| crystal | space group | case | functional | remark | result |
|---|---|---|---|---|---|
| monoclinic LiMgCl2Br(010) surface | P21/m, No. 11 | 5.6 Å thick film | HSE | - | electron affinity 2.17 eV |
| BeZnSi2As4 | I-4 | - | GGA-PBEsol | doubtful | static permittivity 13.2 |
| orthorhombic RuPdGaAl | Pmmm, No. 47 | neutral Ru-on-Pd antisite defect, calculated in a cell of 32 atoms | r²SCAN | - | density of states within about 0.4 eV of the Fermi level 0.206 states/eV per atom |
| monoclinic MgZr3Co3Ru | Cm, No. 8 | - | GGA-PBEsol | - | density of states within about 0.4 eV of the Fermi level 0.632 states/eV per atom; spin polarisation near the Fermi level 14.53 %; largest spin moment on one atom 0.529 μB; energy of mixing from MgZr3Ru4 and MgZr3Co4 in the R-3m structure -7.449 meV/atom |
| orthorhombic Rh2InP(100) surface | Pmmn, No. 59 | 7.1 Å thick film | PET-OMAD-S (machine-learned potential) | - | surface energy 1.48 J/m2 |
| rhombohedral PdNiF6(11-20) surface | R-3, No. 148 | 9.8 Å thick film | PBEsol+U | - | calculated band gap 0.51 eV |
| PtPdTe3S | - | Au-on-Pt substitution in a sheet, 1/4 substitution | rVV10 | - | substitution energy 1.15 eV |
| cubic zirconium disulfide(001) surface | Fd-3m, No. 227 | 10.3 Å thick film | HISS | - | calculated smallest direct gap 1.926 eV |
| monoclinic YSc2N3 | P21/m, No. 11 | - | mTASK | - | hole mass (harmonic mean over directions) 0.371 m_e |
| tetragonal Ti5Ru4Al(110) surface | P4/mmm, No. 123 | 6.5 Å thick film | HSE | - | calculated band gap 0.00 eV |
| tetragonal Cd2Hg3Zn3S8 | P-4, No. 81 | Ga-on-Cd substitution (site 1 of 2), 1/4 substitution | HSE | - | calculated widest gap near the Fermi level 1.595 eV; calculated gap between filled and empty levels 0.000 eV |
| trigonal YPdTl | P31m, No. 157 | - | r²SCAN | - | lattice constant a 7.819 Å; lattice constant c 3.762 Å |
| monoclinic ordered Hf0.625Zr0.375N | P2/m, No. 10 | C-on-N substitution (site 1 of 4), C doping level: 12.5% | LAK | - | density of states within about 0.4 eV of the Fermi level 0.262 states/eV per atom |
| Co2NiAg | I4/mmm | (100) surface, 3.6 Å film | GGA-PBEsol | - | work function 4.59 eV |
| hexagonal Co2PdNi(11-20) surface | P-6m2, No. 187 | 3.8 Å thick film | r²SCAN | - | surface energy 2.01 J/m2 |
| monoclinic KAlTi2O6(010) surface | C2/c, No. 15 | 11.4 Å thick film | HSE | - | ionization energy 6.48 eV |